[DFT (PBEsol)] As8Ge3Hg2Mg2Pb (C2): energy of mixing from MgHgPb2As4 and MgHgGe2As4 in the I-4 structure = 8.416 meV/atom
[r2SCAN meta-GGA] As4GeHgMgPb (C2): energy of mixing from MgHgPb2As4 and MgHgGe2As4 in the I-4 structure = 5.359 meV/atom